First-principles data

Calculations on the reaction Al(CH3)2Cl* → Al(CH3)2* + Cl* on Rh(100) with harmonic transition-state theory on RPBE//rev-vdW-DF2 (remark: it probably has a faster way to split) yield a log10 of the forward rate constant in s⁻¹ (200 °C) of 10.7, a log10 of the forward rate constant in s⁻¹ (300 °C) of 11.0, a log10 of the forward rate constant in s⁻¹ (400 °C) of 11.3, a log10 of the backward rate constant in s⁻¹ (300 °C, per site at unit coverages) of 9.5 and a log10 of the reaction probability per collision from the gas (300 °C) of -0.5.
Calculations on the reaction IrCp(CO)2* → Ir(cyclo[CCHCHCHCH])(CO)2* + H* on Ir(211) precovered with 7.7 NH per nm² (simulation cell of 1.82 nm² in the surface plane) with harmonic transition-state theory on RPBE//rev-vdW-DF2 (remark: may be too fast, as any rise to the separated fragments isn't counted) yield a log10 of the forward rate constant in s⁻¹ (200 °C) of 2.8, a log10 of the forward rate constant in s⁻¹ (300 °C) of 4.6, a log10 of the forward rate constant in s⁻¹ (400 °C) of 5.8 and a log10 of the reaction probability per collision from the gas (300 °C, if the layer doesn't block it) of -13.5.
With harmonic transition-state theory on rev-vdW-DF2, we obtain for the step Ru(acac)3* → Ru(CH3C(O)CHC(CH2)O)(acac)2* + H* on the (0001) face of ruthenium precovered by 5.0 CH3 adsorbates per nm² (1.59 nm² cell, acac: acetylacetonate) (remark: this method missed its lab check on clean surfaces' barriers; may be too fast, as any rise to the separated fragments isn't counted) a log10 of the forward rate constant in s⁻¹ (200 °C) of 12.2, a log10 of the forward rate constant in s⁻¹ (300 °C) of 12.3 and a log10 of the forward rate constant in s⁻¹ (400 °C) of 12.5.
Calculations on Mo(N(CH3)2)4(a) → Mo(N(CH3)2)3(a) + N(CH3)2(a) on Mo(321) at an H precoverage of 10.8 nm⁻² (simulation cell of 1.67 nm² in the surface plane) with harmonic transition-state theory on RPBE//rev-vdW-DF2 (remark: may be too fast, as any rise to the separated fragments isn't counted; the reactant is unbound in this method, so this means little) yield a log10 of the forward rate constant in s⁻¹ (200 °C) of 9.4, a log10 of the forward rate constant in s⁻¹ (300 °C) of 9.9 and a log10 of the forward rate constant in s⁻¹ (400 °C) of 10.3.